DFT results

| formula | space group | functional | remark | result |
|---|---|---|---|---|
| PbBiO2Cl | Cmcm | r2SCAN, of the electrons alone, at long wavelengths | - | optical index n 2.282; n_max − n_min 0.121 |
| ThRhAu | P4/nmm, no. 129 | phonons alone in PBEsol, at 300 K | - | electron mean free path at 300 K 11.3 nm |
| K2PdTe2 | Immm, no. 71 | HSE06 hybrid DFT | - | theoretical energy band gap 1.15 eV |
| LiCaSb | Pnma | a fit to the RPA's screening (on r2SCAN's bands) | - | range-separation parameter of the model dielectric function 1.16 Å⁻¹ |
| MoMnGaC | P63mc, no. 186 | r2SCAN, from the Fermi surface | - | average Drude plasma frequency 2.97 eV |
| Li5HgBi | R3m, no. 160 | r2SCAN meta-GGA | - | formation energy per atom -0.46 eV atom⁻¹ |
| ScSbO3 | R3m | r2SCAN meta-GGA | - | V/N 14.8 Å³/atom |
| CsMgH3 | P63/mmc | r2SCAN meta-GGA | - | calculated density 2.90 g/cc; E_compound − E_competing phases 0 meV atom⁻¹; cohesive energy per atom 2.21 eV atom⁻¹ |
| MoAlB4 | P6/mmm, no. 191 | r2SCAN meta-GGA | - | formation energy per atom -0.18 eV atom⁻¹ |
| RbTl2BSe3 | P-1, no. 2 | r2SCAN+rVV10 | - | net magnetization 0.00 Bohr magnetons per atom |
| P4O7S | Pmc21, no. 26 | r2SCAN+rVV10 | - | calculated density 2.66 g/cc; E_compound − E_competing phases 78 meV atom⁻¹; cohesive energy per atom 4.82 eV atom⁻¹ |
| AuSeBr | P21/c, no. 14 | rev-vdW-DF2 | - | net magnetization 0.00 Bohr magnetons per atom |
| Ag4(PO4)I | P21/m | r2SCAN meta-GGA | - | electron density-of-states effective mass 0.32 m0; electron effective mass in the lightest direction 0.29 m0; effective electron mass mn* in the direction of largest mass 0.37 m0; vertical energy gap from the conduction band edge to the next band up 1.68 eV; DOS effective mass md* for holes 2.17 m0; minimum eigenvalue of the hole effective-mass tensor 0.63 m0 |
| Rb2PdSe2 | Immm, no. 71 | r2SCAN+rVV10 | - | calculated density 5.02 g/cc; E_compound − E_competing phases -53 meV atom⁻¹; cohesive energy per atom 3.35 eV atom⁻¹ |
| Mg2SbI | I-42d, no. 122 | r2SCAN+rVV10 | - | V/N 35.5 Å³/atom |
| ordered TlI0.5Br0.5 | Fm-3m, no. 225 | r2SCAN+rVV10 | without LO-TO splitting | top zone-centre optical mode 85 1/cm |